[GGA-PBEsol] Sc4C2SbTe (space group P-6m2), (11-20) surface, 3.4 Å film: surface formation energy = 1.0 J m-2
[LDA] CdIn4Sb4S (space group R3m), (11-20) surface, 4.5 Å film: electron affinity = 3.9 eV